Computed values

[r²SCAN with HSE06 band edges] wurtzite zinc sulphide, antisite Zn on the S sublattice (Zn_S), optimal growth conditions for forming the defect: formation energy ΔEf with the Fermi level at the center of the bandgap = 3.00 eV
[r²SCAN+rVV10 with HSE06 band edges] InS (R3m), As on S's site, site 3a at 0 0 0.5, in the growth that favours it most: formation energy ΔEf with the Fermi level at the center of the bandgap = 0.97 eV
[r²SCAN with HSE06 band edges] chalcopyrite silver aluminium selenide, As incorporated on the Se sublattice (As_Se), optimal growth conditions for forming the defect: formation energy ΔEf with the Fermi level at the center of the bandgap = 0.97 eV
[r²SCAN with HSE06 band edges] Mg2VN3 (Cmc21), Ni incorporated on the Mg sublattice (Ni_Mg), optimal growth conditions for forming the defect (remark: further charges may be stable): formation energy ΔEf with the Fermi level at the center of the bandgap = 2.01 eV